DFT results

PBEsol+DMFT gives Co$_{2}$ScTi (space group P4/mmm) a calculated band-gap energy of 0.00 eV.
DFT-LDA gives Al$_{2}$CaPt$_{7}$Sr$_{2}$ (space group R$\bar{3}$m) an electronic density of states near the Fermi level (within about 0.4 eV) of 0.402 states/eV per atom.
DFT (PBEsol) gives Ca$_{2}$FeN$_{2}$(001) (space group C2/m) (16.9 Å thick film) (remark: not the ground state) an ionization potential of 1.72 eV.
HSE06+D3(BJ) predicts that the point defect $\mathrm{Cl_{Se}}$ (site 3 of 4) in ordered SnS$_{1.2}$Se$_{0.8}$ (space group Cm) (sublattice concentration 1/8) (remark: doubtful: it includes the strain energy of another functional's geometry) has a substitution energy of -0.35 eV.
HISS+SOC gives the point defect $\mathrm{Kr_{i}}^{0}$ in AgHg$_{2}$InS$_{4}$ (space group I$\bar{4}$2m) (supercell of 32 atoms) a calculated widest band gap in the vicinity of the Fermi level of 1.422 eV and a calculated energy of the lowest unoccupied state relative to the highest occupied state of 1.422 eV.
DFT (PBEsol) gives a (001) film of La8PdSn2 (about 13 Å thick (on the ordered crystal's own axes), with Ce for the outermost La) an electronic density of states near the Fermi level (within about 0.2 eV) of 1.744 states/eV per atom, a spin polarization P close to the Fermi level of 34.15 % and a largest atomic spin magnetic moment of 0.969 Bohr magnetons.
r2SCAN meta-GGA predicts that the point defect $\mathrm{Va_{Y}}^{0}$ in Ag$_{5}$Y (space group F$\bar{4}$3m) (supercell of 24 atoms) has an electronic density of states near the Fermi level (within about 0.4 eV) of 0.453 states/eV per atom.
r2SCANh gives the point defect $\mathrm{Va_{K}}^{0}$ (6-fold site) in F$_{2}$K$_{3}$NaO$_{6}$P$_{2}$ (space group P$\bar{3}$m1) (supercell of 28 atoms) (remark: doubtful: the run may have ended in a false, metastable or unconverged electronic or spin state) a calculated widest band gap in the vicinity of the Fermi level of 5.880 eV.
r2SCAN+D3(BJ) predicts that a neutral V vacancy (next to 3 S and 3 Se) in WVS3Se (space group P3m1) (36-atom cell, from the pure elements) (remark: doubtful: the cells may differ in a second way, such as a distortion that only some of them made, so their differences needn't come from the stated change) has an E$_{form}$ of 4.54 eV.
MS-PBEl gives L21 Ag$_{2}$InY(110) (7.3 Å thick film) a vacuum work function of 3.69 eV.
HSE06 hybrid DFT predicts that Bi$_{3}$Ir$_{4}$SbSe$_{4}$ (space group R3) has a median optical transition energy of 3.912 eV and a ΔH$_{mix}$ relative to IrBiSe (P213) and IrSbSe (P213) of 4.336 meV atom⁻¹.
HISS predicts that Ga$_{2}$SrYZn$_{2}$(11$\bar{2}$0) (space group P$\bar{3}$m1) (6.7 Å thick film) has a vacuum work function of 4.00 eV.